{"compound": "AgTa2O6", "space_group": "P4/mmm", "method": "r2SCAN", "wavelength at the reflectance minimum [nm]": 690, "reflectance at the dip minimum [%]": 10}
{"compound": "Al₄V₈C₃N", "space_group": "#164", "method": "r2SCAN", "wavelength at the reflectance minimum [nm]": 650, "reflectance at the dip minimum [%]": 40}
{"compound": "Sn₂InTe₄", "space_group": "#122", "method": "r²SCAN+rVV10", "wavelength at the reflectance minimum [nm]": 540, "reflectance at the dip minimum [%]": 37}
{"compound": "GaCu₄Sr₂Ge₃", "space_group": "#115", "method": "r2SCAN", "wavelength at the reflectance minimum [nm]": 430, "reflectance at the dip minimum [%]": 26}
{"compound": "InAgLi₂", "space_group": "#216", "method": "r2SCAN", "wavelength at the reflectance minimum [nm]": 410, "reflectance at the dip minimum [%]": 7}
{"compound": "AgIrBaGe", "space_group": "#129", "method": "r2SCAN", "wavelength at the reflectance minimum [nm]": 420, "reflectance at the dip minimum [%]": 30}
{"compound": "Cu₃LaGe", "space_group": "#63", "method": "r2SCAN", "wavelength at the reflectance minimum [nm]": 480, "reflectance at the dip minimum [%]": 42}
{"compound": "Ru₃ThSi₂", "space_group": "#191", "method": "r2SCAN", "wavelength at the reflectance minimum [nm]": 470, "reflectance at the dip minimum [%]": 45}